DFT results

crystal & symmetry & case & theory & remark & result \\
\hline
monoclinic diarsenic triselenide & - & Cr atom occupying an As lattice site, Wyckoff position 4e, coordinated by 3 Se at 2.42 Å on average & r2SCAN+rVV10 & this charge state isn't settled & distance from the Cr atom to its nearest neighbour, Se (charge +1) 2.35 Å; displacement of the Cr atom from the lattice site (charge +1) 0.28 Å \\
MgZn3Se4 & P-43m & interstitial Cr, an ordered alloy & DD-RSH-CAM & - & distance from the Cr atom to its nearest neighbour, Se (charge +2) 2.68 Å; distance from the Cr atom to its nearest neighbour, Se (charge +1) 2.51 Å \\